First-principles data

[hybrid DFT (HSE06)] α-CoSO4: maximum absolute site-projected moment within Co spheres = 2.63 Bohr magnetons [experimental value: ordered moment 3.3 μB (CrVO4 type, for Co)]
[hybrid DFT (HSE06)] Ra2CuO3 (Immm, #71): maximum absolute site-projected moment within Cu spheres = 0.60 Bohr magnetons
[hybrid DFT (HSE06)] MnPtAsO6 (C2/c, #15): maximum absolute site-projected moment within Mn spheres = 3.48 Bohr magnetons
[hybrid DFT (HSE06)] NiSbO2 (R-3m, #166): maximum absolute site-projected moment within Ni spheres = 1.69 Bohr magnetons
[hybrid DFT (HSE06)] Pb2CuCl6 (P21/c, #14): maximum absolute site-projected moment within Cu spheres = 0.66 Bohr magnetons
[hybrid DFT (HSE06)] CsRbOs2O8 (C2/m): maximum absolute site-projected moment within Os spheres = 0.33 Bohr magnetons, maximum absolute site-projected moment within O spheres = 0.10 Bohr magnetons
[hybrid DFT (HSE06)] CrTa2F12 (P-1): maximum absolute site-projected moment within Cr spheres = 3.17 Bohr magnetons
[hybrid DFT (HSE06)] C22H18CuEr2N2O18 (P-1, #2) (remark: 4f moments left out): maximum absolute site-projected moment within Cu spheres = 0.74 Bohr magnetons
[hybrid DFT (HSE06)] BaLa4Cr4TiO15 (C2/c, #15): maximum absolute site-projected moment within Cr spheres = 2.39 Bohr magnetons
[hybrid DFT (HSE06)] K3Co2Br8 (R-3m): maximum absolute site-projected moment within Co spheres = 2.50 Bohr magnetons
[hybrid DFT (HSE06)] MgZnCoF6 (P-31c, #163): maximum absolute site-projected moment within Co spheres = 2.66 Bohr magnetons
[hybrid DFT (HSE06)] Sr3CuTa2O9 (C2/m, #12): maximum absolute site-projected moment within Cu spheres = 0.79 Bohr magnetons